Task: estimate the PBEsol result for the band of the rock of CH2 bonded to C and Ir (mixed with the rock of CH3 bonded to C; one mode per cell) at the reacting site before the step Et* + H* → C2H6 (earlier: C2H6 dissociates at a bond to H) on uncovered (111) face of iridium (1.0 nm² cell) (remark: such values missed their lab check in r2SCAN+rVV10).
Answer: harmonic vibrational frequency 633 1/cm

Task: estimate the rev-vdW-DF2 result for the band of the bend of SiH bonded to three Si (2 modes per cell) at the reacting site after the step Ge2H6(g) → Ge2H5* + H* (at neighbouring atoms of two dimers in one row (bare Si and bare Ge)) on silicon (001) (clean, 2x1 reconstruction) (2.4 nm² cell) (remark: the product may have lower forms).
Answer: harmonic band position averaged over modes with intensities as weights 601 1/cm

Task: estimate the rev-vdW-DF2 result for the band of the C-C stretch of CH3 bonded to C (mixed with the wag of SiH2 bonded to N and O; the lower in wavenumber of 2 such; 2 modes per cell) at the reacting site before the step O-H* + O-SiH2(NEt2)* → (O)2SiH2* + HNEt2 (earlier: SiH2(NEt2)2 binds at O-H and loses NEt2 as HNEt2) on InGaZnO₄ (amorphous, surface OH: 6.9 nm⁻²) (1.2 nm² cell) (remark: such values missed their lab check in r2SCAN+rVV10; one small patch, and a learned potential made the glass).
Answer: harmonic band position averaged over modes with intensities as weights 904 1/cm

Q: What does rev-vdW-DF2 give for the band of the rock of CH3 bonded to C (mixed with the antisymmetric Hf-O stretch of O bonded to C and Hf; the 4th highest in wavenumber of 5 such; one mode per cell) at the reacting site after the step O-H* + Hf(OiPr)4 → O-Hf(OiPr)3* + iPrOH on alpha-cristobalite SiO₂ (101) surface carrying 4.9 × 10¹⁴ single silanols/cm² (1.6 nm² cell) (remark: such values missed their lab check in r2SCAN+rVV10; the product may have lower forms)?
A: The harmonic vibrational frequency is 526 1/cm.

Q: What does r2SCAN give for C_{Si}–B_{Si} in beta-SiC (3C polytype, charge 0, Cs symmetry, local vibrational mode: the 3rd highest of 6, mostly of atoms other than the defect's C and B, in a phonon gap) (remark: its lab check passed, but had no case like this)?
A: The harmonic frequency is 702 1/cm and the harmonic local-mode frequency with boron-10 substituted for the defect's boron-11 atom is 703 1/cm.

Q: What does r2SCAN+rVV10 give for a loss peak (mostly the C-H stretch of CH3 bonded to N; the highest in wavenumber of 3 such) in the infrared difference spectrum (after less before, reacting groups only, field normal to the surface, 20 cm-1 line width) of the step NMe2* → MeN=CH2* + H* (earlier: NMe2 is adsorbed alone) on uncovered (0001) face of ruthenium (1.0 nm² cell) (remark: such values missed their lab check in r2SCAN+rVV10; the product may have lower forms)?
A: The harmonic vibrational frequency is 2983 1/cm.

Task: estimate the rev-vdW-DF2 result for the band of the twist of NH2 bonded to two Hf (mixed with the wag of NH2 bonded to two Hf; 2 modes per cell) at the reacting site before the step N-H* + MoO2Cl2 → N-MoO2Cl* + HCl on aminated monoclinic HfO2(001), with 3.8 bridging NH2 and 3.8 bridging OH per nm² (1.1 nm² cell) (remark: such values missed their lab check in r2SCAN+rVV10).
Answer: harmonic band position averaged over modes with intensities as weights 670 1/cm

Q: What does rev-vdW-DF2 give for the band of the Al-O stretch of OH bonded to two Al (mixed with the bend of OH bonded to two Al; 3 modes per cell) at the reacting site after the step O-H* + MoCl5 → O-MoCl4* + HCl on (0001)-oriented α-Al₂O₃ with a hydroxylated surface (15.3 bridging OH sites/nm²) (1.4 nm² cell) (remark: such values missed their lab check in r2SCAN+rVV10; the product may have lower forms; less sure, as it couples to atoms that were held)?
A: The harmonic band position averaged over modes with intensities as weights is 705 1/cm.

Task: estimate the HSE06 result for P_{Se}–Mo_{W} in 2H-WSe₂ [P6₃/mmc, #194] (2H polytype, at the measured lattice, charge -1, Cs symmetry, local vibrational mode: the 3rd highest of 4).
Answer: harmonic frequency 346 1/cm

Q: What does HSE06-D3(BJ) give for the band of the C-H stretch of CH3 bonded to N (the 2nd highest in wavenumber of 6 such; 2 modes per cell) at the reacting site after the step Hf(NMe2)4 → Hf(NMe2)3* + NMe2* on pristine AlN(10-10) (0.9 nm² cell) (remark: the product may have lower forms)?
A: The harmonic band position averaged over modes with intensities as weights is 3170 1/cm.

Q: What does r2SCAN give for V_{Zn}–S_{O} in wurtzite ZnO [P6₃mc, #186] (charge -2, Cs symmetry, local vibrational mode: the 4th highest of 4 found about its light atoms, in a phonon gap) (remark: its lab check passed, but had no case like this)?
A: The harmonic frequency is 306 1/cm and the harmonic vibrational wavenumber after ³²S → ³⁴S isotopic substitution at the S atom of the defect is 304 1/cm.

Task: estimate the r2SCAN result for the point defect O_{As} in zinc-blende AlAs [F-43m, #216] (charge -1, Cs symmetry, local vibrational mode: the 5th highest of 8, mostly of atoms other than the defect's O, in a phonon gap) (remark: its lab check passed, but had no case like this).
Answer: harmonic frequency 260 1/cm

Q: What does PBEsol give for the band of the scissor of CH2 bonded to C and Si (one mode per cell) at the reacting site after the step N-H* + Si(nPr)(OMe)3 → N-Si(nPr)(OMe)2* + MeOH on β-Si₃N₄(0001) with 6.0 NH₂/nm² and 6.0 NH/nm² (1.5 nm² cell) (remark: such values missed their lab check in r2SCAN+rVV10; the product may have lower forms)?
A: The harmonic vibrational frequency is 1371 1/cm.

Q: What does HSE06 at r2SCAN's lattice give for Liᵢ–Fe_{Ga} in α-GaN (charge 0, Cs symmetry, local vibrational mode: the 2nd highest of 6, mostly of atoms other than the defect's Li) (remark: may lie within the host's longitudinal optical band)?
A: The harmonic frequency is 751 1/cm.

Q: What does r2SCAN+rVV10 give for the band of the Ge-H stretch of GeH bonded to three Ge (one mode per cell) at the reacting site after the step SiH2Cl2(g) → SiHCl2* + H* (at the two atoms of one dimer (bare Ge and bare Ge)) on germanium (001) (clean, 2x1 reconstruction) (2.6 nm² cell) (remark: the product may have lower forms)?
A: The harmonic vibrational frequency is 2049 1/cm, the anharmonic wavenumber ν̃_anh (Morse approximation) is 1968 1/cm and the vibrational wavenumber in the harmonic approximation with hydrogen exchanged for deuterium is 1459 1/cm.